Simulation summary

r2SCAN-D4//ωB97X-D3(BJ) gives gaseous Ru(tBu-dad)⁻ (doublet, anion of: (1,4-di-tert-butyl-1,4-diazabutadiene)ruthenium) an electronic energy of the quartet relative to the doublet of 0.30 eV.
LAK on r2SCAN geometries gives an O vacancy (charge +1; the missing O was bonded to 1 In, 1 Ga and 1 Zn; nearest metals Ga at 1.7 Å, In at 1.9 Å, Zn at 2.0 Å, Ga at 3.2 Å and Zn at 3.5 Å) in a-InGaZnO (In:Ga:Zn = 2:1:1) (remark: not checked against measurements; a learned potential made the glass; this form is never the stable one in HSE06) a standard deviation of the whole ESR pattern from In, Ga and H hyperfine splittings of 207.8 mT, a standard deviation of the whole ESR pattern from In, Ga and H hyperfine splittings (without the nucleus that adds most) of 32.6 mT and a participation ratio of the spin (as a share of a cell of about 170 atoms) of 0.054.
DD-PBE0 on HSE06 geometries gives the complex formed by a H interstitial and Au on a lattice site in diamond cubic Si in Fd$\bar{3}$m (charge +1, spin 1/2, about C1 symmetry, nucleus: Si with 4 Si at 2.34 to 2.36 Å, 6.05 Å from the atom with the most spin) (remark: the isotropic part lacks core polarization) an isotropic ²⁹Si hyperfine coupling a of -14.0 MHz and an axial ²⁹Si hyperfine coupling b (A∥ = a + 2b) of -4.65 MHz.
r2SCAN on r2SCAN+rVV10 geometries predicts that a C atom (in C2H5Al; bonded to 3 H and C) of the adsorbed product of the step O-H* + O-AlEt2* → (O)2AlEt* + C2H6 (earlier: AlEt3 monomer binds at O-H and loses Et as C2H6) on hydroxylated α-Al2O3(0001), with 15.3 bridging OH per nm² (coverage 0.73 per nm²) (remark: the product may have lower forms) has a Bader charge of C (ground state) of 0.03 e, a Bader charge of C (with the core hole, counting its charge) of -1.08 e and an adsorbate's gain of Bader electrons with the core hole (which overstates the charge transfer) of 0.08.
HISS gives F_i defect in amorphous In-Ga-Zn oxide, cation ratio In:Ga:Zn = 1:4:1 (fluoride when the charge is -1, with F bonds of 1.99 Å to Ga, 2.08 Å to Zn and 2.29 Å to a second Ga, Fermi level at the CB minimum, μ_F taken from ½F$_{2}$) (remark: a learned potential made the glass; not checked against measurements; one site in one model) a formation energy (charge -1) of -4.47 eV.
rev-vdW-DF2 predicts that N(CH$_{3}$)$_{2}$/ε-TaN(10$\bar{1}$1) (N-terminated surface) has a shortest bond from adsorbate N to surface Ta of 2.02 Å, a longest C-H bond length within the adsorbate of 1.11 Å and a longest C-N bond length within the adsorbate of 1.47 Å.
harmonic transition-state theory on rev-vdW-DF2 gives the reaction CH3* → CH2* + H* on Al-terminated RuAl(100) precovered with 7.4 CH3 per nm² (1.07 nm² cell) (remark: this method missed its lab check on clean surfaces' barriers; the layer rearranges into a higher form than its reference, and a lower one may exist) a log10 of the forward rate constant in s⁻¹ (200 °C) of -1.4, a log10 of the forward rate constant in s⁻¹ (300 °C) of 1.1 and a log10 of the forward rate constant in s⁻¹ (400 °C) of 2.9.
BEEF-vdW on rescaled rev-vdW-DF2 geometries predicts that substitutional W at the Al site 4.2 Å below the Al/Ni-terminated NiAl(110) surface (remark: the same calculation in rev-vdW-DF2 missed its lab check on pure metals) has a substitution energy (W taken from solid W, Al returned to solid Al) of 2.44 eV.